First-principles data

Ag2V2O7 (P-1) was studied in r²SCAN+U, where its maximum magnetic moment on an individual atom equals 0.41 μB, its magnetic polarization J equals 0.00 T and its energy by which FM order is favored over the best competing order equals -36 meV per magnetic atom.
Er<sub>5</sub>Co<sub>2</sub>Te<sub>2</sub> (Cmcm, orthorhombic) was studied in r²SCAN+rVV10 (remark: 4f moments left out; the magnetic order is undecided), where its maximum magnetic moment on an individual atom equals 1.00 μB, its magnetic polarization J equals 0.00 T, its absolute spin polarisation at the Fermi level equals 6 % and its energy by which FM order is favored over the best competing order equals 4 meV per magnetic atom.